First-principles data

* pre-reaction complex of the gas-phase protolysis ReCl5 + CH3CH(CH3)OH → Re(CH3CH(CH3)O)Cl4 + HCl, triplet: ωB97X-D3(BJ) (ωB97X-V for some structures) entropy minus the summed entropies of the isolated reactants, all at 1 bar and 298 K -165.3 J/(mol K)
* single W impurity in hydrogenated a-SiC with 42% H, mean over cells' lowest sites: r2SCAN+rVV10 on r2SCAN geometries (remark: not checked against measurements; the glass is a bond-switching model; an electronic state is unsure) (+/0) donor level above the valence band 0.56 eV
* titanium (Ti) (P63/mmc), [1-100]-oriented open step edge on the (0001) face, unreconstructed, one layer high, from the vicinal (1 1 -2 11) surface with terraces 8.0 Å wide, mean of two alternating steps: RPBE on rescaled PBEsol geometries (remark: such dipoles came out smaller than the few measured ones) step dipole moment per repeat unit (positive when it reduces the work function) 0.745 D
* zincblende indium(III) phosphide (F-43m), nitrogen substituting for phosphorus next to sulfur substituting for phosphorus, charge +1, Cs symmetry, local vibrational mode: the 2nd highest of 3: RPBE at r2SCAN's lattice harmonic frequency calculated in the 64-atom host supercell with one k-point 432 cm-1
* the reaction CH3OH* → CH3* + OH* on Rh(211) precovered with 2.8 CH2CHCH2 per nm², 1.07 nm² cell: rev-vdW-DF2 (remark: not checked against measurements) reaction energy at infinite separation of the adsorbed species -0.36 eV
* single B adatom on unpassivated Ti-terminated TiN(111): r2SCAN+rVV10 (remark: not checked against measurements; the slab's magnetism may be an artefact) adatom binding energy relative to the free atom (negative = bound) -5.684 eV
* wurtzite aluminium nitride (P63mc), strontium substituting for aluminum, charge 0, spin 1/2, about Cs symmetry, nucleus: Al with 4 N at 1.85 to 1.90 Å, 1.9 Å from the atom with the most spin, mean of 2 alike: HSE06 (remark: the isotropic part lacks core polarization) ²⁷Al isotropic hyperfine coupling constant -25.9 MHz, ²⁷Al dipolar hyperfine coupling b (A_∥ = a_iso + 2b) 0.69 MHz
* amorphous In-Ga-Zn oxide (In:Ga:Zn = 5:1:3), O atom (bonded to 4 In; 3.31 Å from the defect) at an O vacancy with one H 3.8 Å away (charge -1; as H on metal; the missing O was bonded to 1 Ga and 2 Zn; the metals nearest to the vacant site are In at 1.6 Å, In at 1.8 Å, Zn at 1.9 Å, Zn at 3.5 Å and In at 3.6 Å): r2SCAN (remark: such values missed their lab check; a learned potential made the glass; it may ionize in a larger cell; metals trap two of the electrons, and in HSE06 such forms are almost never as stable as charge +1) ¹⁷O quadrupolar coupling constant C_Q 2.76 MHz, asymmetry η_Q of the quadrupole coupling tensor 0.47
* zircon-type hafnium orthosilicate, yttrium substituting for hafnium next to a vacancy on the oxygen sublattice, charge 0, spin 1/2, about Cs symmetry, nucleus: O with 1 Si at 1.62 Å, 1 Hf at 2.11 Å and 1 Y at 2.33 Å, 3.5 Å from the atom with the most spin, mean of 2 alike: r2SCAN on HSE06 geometries (remark: this charge is never the stable one; in a test radical the isotropic part was over 25% off the all-electron value) isotropic hyperfine interaction with the oxygen-17 nucleus -5.02 MHz, ¹⁷O anisotropic hfi parameter (A∥ − a)/2 -2.12 MHz
* clean platinum (111) surface, reaction WCl5 → WCl4* + Cl* (dissociative adsorption), 1.07 nm² cell: r2SCAN+rVV10 (remark: not checked against measurements; its electronic state is in doubt) binding energy before reaction (negative if bound) -2.95 eV, overall reaction energy, from the separated reactants to the product -3.39 eV, ΔE_rxn from the separated reactants to the product, at the most favourable site found -3.44 eV
* a-InGaZnO (In:Ga:Zn = 2:1:3), Zn atom (bonded to 4 O; 2.87 Å from the defect) at an O vacancy holding two H (charge 0; as two H on metals; the missing O was bonded to 3 In and 1 Zn; nearest metals In at 2.0 Å, In at 2.1 Å, Zn at 2.5 Å, In at 2.6 Å and Zn at 3.2 Å): LAK on r2SCAN geometries (remark: such values missed their lab check; a learned potential made the glass; the sign means little, as η is near 1) C_Q(⁶⁷Zn) 25.9 MHz
* bare C54-TiSi2(001), surface Ti atom (bonded to H and 8 Si, and to C of the adsorbate; level with the adsorbate-free surface's top heavy atom; one of 2 alike) beside intact adsorbed Ti(OiPr)4, coverage 0.64 per nm²: RPBE ΔSCF on r2SCAN+rVV10 geometries (remark: its lab check passed, but had no case like this; the thin slab distorts; the surface is metastable, as it has a lower form) Ti 2p3/2 CLS relative to the substrate component 0.41 eV
* the reactant complex of the gas-phase addition Mo((CH3)3CN)2Cl2 + BH3 → MoH(BH2NC(CH3)3)((CH3)3CN)Cl2, singlet: PW6B95-D3(BJ)//ωB97X-D3(BJ) (remark: not checked against measurements) enthalpy at 298 K with respect to the infinitely separated reactants -78.8 kJ/mol
* h-boron nitride (P63/mmc), boron-on-nitrogen antisite defect next to a nitrogen-on-boron antisite defect, at the measured lattice, charge -1, spin 1/2, about C1 symmetry, nucleus: B with 3 N at 1.46 to 1.49 Å, 4.88 Å from the atom with the most spin: HSE06 (remark: this charge is never the stable one) boron-11 quadrupole coupling constant (QCC) 3.04 MHz, asymmetry of the EFG tensor 0.16, Voronoi atomic spin population ρ 0.030 electrons, atomic s spin population ρ_s (PAW sphere) 0.001 electrons, l = 1 component of the spin population in the atom's PAW sphere 0.017 electrons
* a free-standing (001) film of 6 cation layers cut from monoclinic (P21/c) ZrO2, with 3 H2O taken up on each face per 27 Å² cell: r2SCAN+rVV10 (remark: not checked against measurements) cation Bader charge averaged over cation layer 1 on both sides (layer 1 = outermost) 2.70 e, cation Bader charge averaged over cation layer 2 on both sides (layer 1 = outermost) 2.68 e, cation Bader charge averaged over cation layer 3 on both sides (layer 1 = outermost) 2.67 e
* HCN adsorbed on Al-terminated θ-CuAl2(001) precovered with 8.2 N per nm², 1.46 nm² cell: r2SCAN+rVV10//rev-vdW-DF2 (remark: the same calculation in rev-vdW-DF2 missed its lab check on clean surfaces; the surface itself rearranges; the layer rearranges into a higher form than its reference, and a lower one may exist; the layer has a lower arrangement that the search missed; the search may have missed a lower arrangement of the layer; may include a further rebuilding of the surface) E_ads (negative if bound) -2.67 eV, E_ads − E_ads(clean surface), positive if weaker -0.95 eV
* rutile stannic oxide, fluorine substituting for oxygen next to zinc substituting for tin, charge 0, spin 1/2, about Cs symmetry, nucleus: Zn with 4 O at 1.97 to 2.08 Å, part of the defect, 2.3 Å from the atom with the most spin: HSE06 ⁶⁷Zn electric quadrupole coupling e²qQ/h 22.6 MHz, asymmetry of the EFG tensor 0.26, Voronoi atomic spin population ρ -0.004 electrons, atomic s spin population ρ_s (PAW sphere) -0.001 electrons, l = 1 component of the spin population in the atom's PAW sphere -0.002 electrons
* sphalerite-type Al0.75Sc0.25N with As on 2.08% of the anion positions, stress-free, one quasi-random Al36Sc12N47As cell: LDA (remark: not checked against measurements) energy above the wurtzite phase 98.6 meV per formula unit
* amorphous SiO2 with a surface OH density of 4.1 nm⁻², C atom (in C4H10OSi; bonded to 3 H and O) of the adsorbed product of the step O-H* + O-Si(nPr)(OMe)2* → (O)2Si(nPr)(OMe)* + MeOH (earlier: Si(nPr)(OMe)3 binds at O-H and loses OMe as MeOH), coverage 0.69 per nm²: PBEsol ΔSCF on r2SCAN+rVV10 geometries (remark: not checked against measurements; one small patch, and a learned potential made the glass; the surface is metastable, as it has a lower form; the product may have lower forms) core-level C 1s binding-energy shift (relative to C bonded to 3 H and O in gaseous Si(nPr)(OMe)3, a mean over 3 such atoms) 0.28 eV
* α-aluminium oxide, germanium substituting for aluminum next to nitrogen substituting for oxygen, charge +1, spin 1/2, about C1 symmetry, nucleus: Al with 5 O at 1.82 to 2.01 Å and 1 N at 2.10 Å, 2.1 Å from the atom with the most spin: HSE06 (remark: the isotropic part lacks core polarization) smallest-magnitude principal component of A(²⁷Al) -3.44 MHz, principal ²⁷Al hyperfine coupling of second-largest magnitude -3.56 MHz, ²⁷Al principal hyperfine constant A_ii (largest in magnitude) 7.75 MHz
* CoSi(100) surface reaction SiH3N(C(CH3)(NCH(CH3)2))(CH(CH3)2) → SiH2N(C(CH3)(NCH(CH3)2))(CH(CH3)2) + H (Co/Si termination, all species adsorbed): RPBE//rev-vdW-DF2 (remark: a lower, chelated state may have been missed; it probably has a faster way to split) barrier height from the adsorbed reactant to the transition state 0.27 eV
* Si vacancy defect near the (001) Si/Si3N4 interface, 9.3 Å into the Si from interface 1, at a site bonded to 4 Si: HSE06 (remark: one site in one model; a nearby site is lower; a lower state of another sort isn't counted; this method missed its lab check) optical (vertical) transition level ε_opt(+1→0) above the valence band edge of Si 0.33 eV, lattice relaxation energy following the vertical +1 → 0 transition 0.07 eV, mass-weighted displacement ΔQ between charge states +1 and 0 8.6 amu^½ Å
* amorphous In-Ga-Zn oxide (In:Ga:Zn = 2:3:1), Ga atom (neighbours O at 1.82, 1.84, 1.88 and 2.00 Å; nearest metal Ga at 3.01 Å; 4.82 Å from the defect) at an O vacancy (charge +1; the missing O was bonded to 1 In and 2 Ga; nearest metals Ga at 1.8 Å, In at 2.0 Å, Ga at 2.2 Å, Zn at 3.0 Å and In at 3.2 Å): r2SCAN (remark: a learned potential made the glass; this form is never the stable one in HSE06) s contribution to the local spin moment in the PAW sphere 0.003 electrons, p contribution to the atom's net spin in its projector augmented-wave (PAW) sphere 0.003 electrons, d-orbital spin population in the atom's PAW sphere 0.001 electrons
* O vacancy with added N near the Al2O3/In0.5Ga0.5As(110) interface, 0.3 Å into the amorphous Al2O3 from interface 1, the upper (110) face of In0.5Ga0.5As against Al2O3: HSE06 (remark: one site in one model) net spin moment of the cell at charge 0 1 Bohr magnetons, distance from the N atom to its nearest bonded neighbor, Al, in the 0 charge state 1.769 Å, IAO charge on the nitrogen atom (q = 0) -1.07 e, highest Hirshfeld atomic spin density, on As, q = 0 0.65 Bohr magnetons